At the r2SCAN meta-GGA level, a Bi6IrO12(11-20) slab in R-3 shows a surface energy per unit area of 0.30 J/m^2. According to r2SCAN meta-GGA, a MgZn4O5(530) slab in Cmc21 has a surface energy per unit area of 1.24 J/m^2. According to r²SCAN+rVV10, the (150) surface of Hf2CuSi4 in Cmcm has a surface energy per unit area of 2.10 J/m^2. At the r2SCAN meta-GGA level, an Al8BiAs7(311) slab in F-43m shows a surface energy per unit area of 0.98 J/m^2. At the DFT (PBEsol) level, the (001) surface of gamma-Nb4N3 in I4/mmm shows a surface energy per unit area of 1.94 J/m^2. At the r²SCAN+rVV10 level, a CsSb2S4(10-1) slab in P-1 shows a surface energy per unit area of 0.23 J/m^2. At the r2SCAN meta-GGA level, a Ge5Te6(010) slab in C2/m shows a surface energy per unit area of 0.08 J/m^2. According to r2SCAN meta-GGA, the (110) surface of Sc4ZnAl3 in Im-3m has a surface energy per unit area of 1.44 J/m^2. According to r2SCAN meta-GGA, a Gd3YO6(21-31) slab in R-3 has a surface energy per unit area of 1.23 J/m^2. At the r2SCAN meta-GGA level, a BaZnO2(01-12) slab in P3121 shows a surface energy per unit area of 0.84 J/m^2. At the r2SCAN meta-GGA level, a BaPdGa(102) slab in Pnma (remark: perhaps lowered by a distortion) shows a surface energy per unit area of 0.55 J/m^2. At the r2SCAN meta-GGA level, a MgRu4Si3(110) slab in Im-3m shows a surface energy per unit area of 2.00 J/m^2. According to r2SCAN meta-GGA, a Nb2VC2(131) slab in C2/c has a surface energy per unit area of 2.18 J/m^2. At the r²SCAN+rVV10 level, an orthorhombic PtGe(210) slab shows a surface energy per unit area of 1.37 J/m^2. According to r2SCAN meta-GGA, a Li2CeN2(10-13) slab in P-3m1 has a surface energy per unit area of 0.91 J/m^2. At the r²SCAN+U level, the (101) surface of Cu2CdO4 in I41/a (remark: may be polar) shows a surface energy per unit area of 1.53 J/m^2.